Q: What does transition-state theory on rev-vdW-DF2//r2SCAN+rVV10 give for the reaction PH2C(CH3)3(g) → PHC(CH3)3* + H* (dissociative adsorption) at two bonded surface atoms (bare Si and bare Si) on otherwise H-covered Si(110) (1.25 nm² cell) (remark: r2SCAN+rVV10 missed its lab check on barriers)?
A: The lg(k/s⁻¹), adsorbed state → TS, at 400 °C is 8.5, the lg(k/s⁻¹), adsorbed state → TS, at 600 °C is 9.6, the lg(k/s⁻¹), adsorbed state → TS, at 800 °C is 10.3 and the lg(k/s⁻¹), adsorbed state → TS, at 1000 °C is 10.8.

Task: estimate the scalar-relativistic MP2 result for an isolated pair of neutral Mg and Mn atoms (lowest electronic state found, relative to the separate atoms) (remark: not checked against measurements).
Answer: interatomic potential at 0.15 Å 10315.1 eV, interatomic potential at 0.2 Å 5877.6 eV, interatomic potential at 0.25 Å 3707.8 eV, interatomic potential at 0.3 Å 2522.2 eV, interatomic potential at 0.35 Å 1713.0 eV and interatomic potential at 0.4 Å 1184.3 eV

Task: estimate the PBEsol ΔSCF on r2SCAN+rVV10 geometries result for a C atom (in C2H6N; bonded to 3 H and N; one of 2 alike) of reacted Ta(NMe2)5 (split into C8H24N4Ta (on Al and O) and C2H6N (on Al)) on bare α-Al2O3(0001) (coverage 0.73 per nm²) (remark: its lab check passed, but had no case like this; other products may be lower).
Answer: C 1s binding energy (referenced to the vacuum level of the adsorbate-free surface, calibrated to one measured line) 289.98 eV

Q: What does vdW-DF2 give for HI on p(2×2)-O/Ir(111), 0.25 ML O in fcc hollows (associative (non-dissociative) adsorption at 0.98 nm⁻²) (remark: at best metastable, as a reacted form is lower in r2SCAN+rVV10)?
A: The d_min(I_ads-Ir_surf) is 2.96 angstrom.

Q: What does LAK on r2SCAN geometries give for an O atom (bonded to 2 Ga and 1 Zn; 3.27 Å from the defect) at an O vacancy holding one H (charge +1; as H on metal; the missing O was bonded to 1 Ga and 3 Zn; nearest metals Zn at 1.7 Å, Zn at 1.8 Å, Zn at 2.6 Å, Ga at 3.2 Å and Ga at 3.2 Å) in amorphous oxide of Ga and Zn in the atomic ratio 1:1 (remark: such values missed their lab check; a learned potential made the glass; includes a lasting rearrangement of the glass)?
A: The ¹⁷O NMR quadrupolar coupling parameter C_Q is 5.30 MHz.

Q: What does ωB97M-V//ωB97X-D3(BJ) give for formation of the I⁺ fragment ion from gaseous MnI(CO)3⁺ by neutral loss of Mn(CO)3 (remark: not checked against measurements; includes a large, rough spin-orbit shift; far from the other functionals)?
A: The energy of dissociation at 0 K is 6.46 eV.

Q: What does HSE06-D3(BJ)//r2SCAN+rVV10 give for the reaction C-H* + RuO4 → C-(RuO4·H)* at a full inhibitor layer of 1,3-dimethylimidazol-2-ylidene (bound by IMe + H* → C5H9N2*; 0.7 per nm²) on methylated a-SiO2 slab modeling SiOCH, bearing 2.8 Si-CH3 groups and 1.4 OH groups per nm² (lateral cell area: 1.45 nm²) (remark: not checked against measurements; one patch of a glass that a learned potential made; the slab may have a lower form)?
A: The reaction energy to the adsorbed products, relative to the separated reactants is -1.73 eV.

Task: estimate the HSE06 on r2SCAN geometries result for an In atom (neighbours O at 2.06, 2.11, 2.18, 2.26, 2.31 and 2.57 Å; nearest metal In at 3.08 Å; 4.98 Å from the defect) at an O vacancy (charge +1; the missing O was bonded to 1 In and 2 Ga; nearest metals Ga at 1.7 Å, Ga at 2.2 Å, In at 2.2 Å, In at 3.2 Å and Ga at 3.2 Å) in amorphous oxide of In and Ga in the atomic ratio 3:1 (remark: not checked against measurements; a learned potential made the glass; this method's Ga and In couplings were 30 to 70% too small in two measured radicals; the isotropic part lacks core polarization; this form is never the stable one in HSE06).
Answer: ¹¹⁵In hyperfine tensor average (Axx + Ayy + Azz)/3 100 MHz, smallest-magnitude principal value of the ¹¹⁵In hyperfine tensor 98.0 MHz, second-strongest principal hyperfine coupling to the indium-115 nucleus 98.0 MHz and principal hyperfine parameter Aii of ¹¹⁵In (largest in magnitude) 104 MHz

Task: estimate the r2SCAN-D4//ωB97X-D3(BJ) result for the gas-phase ligand exchange WH2Cp2 + SiH2Cl2 → WHCp2Cl + SiH3Cl (remark: not checked against measurements).
Answer: enthalpy of reaction at 298 K 28.9 kJ/mol

Q: What does ωB97M-V//ωB97X-D3(BJ) give for the Br-loss channel forming RuO2Br⁻ in DEA to gaseous RuO2Br2 (remark: not checked against measurements)?
A: The thermochemical onset at 0 K is -1.76 eV.

Task: estimate the r2SCAN+rVV10 result for a Pca2_1 HfO2 (001) slab in vacuum (6 cation layers) (polar along c, 2 F⁻_ads (positive face) and 2 F_O (negative face) per 26 Å² surface cell, polarity labels refer to the as-cut slab) (remark: not checked against measurements; the film left that phase as it relaxed, and what it became depends on the search).
Answer: half the slab's total excess 2D stress along the 5.01 Å lattice vector (tensile positive) -0.58 N/m, half the slab's total excess 2D stress perpendicular to the 5.01 Å lattice vector (tensile positive) 1.18 N/m and absolute excess shear stress per surface along the 5.01 Å lattice vector 1.16 N/m

Task: estimate the transition-state theory with Eckart tunneling on PW6B95-D3(BJ)//ωB97X-D3(BJ) result for the addition reaction MoO2Br2 + HI → MoO(OH)Br2I in the gas phase (remark: not checked against measurements; part of the path wasn't followed, so the barrier may be higher; may be far slower at low pressure).
Answer: log10(k∞/cm³ molecule⁻¹ s⁻¹) at 100 °C -21.8, log10(k∞/cm³ molecule⁻¹ s⁻¹) at 200 °C -20.1, log10(k∞/cm³ molecule⁻¹ s⁻¹) at 300 °C -19.0 and log10(k∞/cm³ molecule⁻¹ s⁻¹) at 400 °C -18.2